Simulation summary

compound & system & theory & remark & defect transition level (+2/+1) above E_V of GaN [eV] & E_C − E_t (+2/+1, GaN) [eV] & ε(+2/+1) − E_VBM, a-Si3N4 [eV] & conduction band minimum of amorphous Si3N4 minus the (+2/+1) charge transition level [eV] \\
\hline
nitrogen vacancy near the Si3N4/GaN(1-100) interface & at a depth of 2.5 Å in amorphous Si3N4 from interface 2, 3-fold coordinated by Si & HSE06 & one site in one model; one charge is only metastable; the glass itself may hold the carrier; this method missed its lab check & 0.75 & 2.46 & -0.22 & 4.66 \\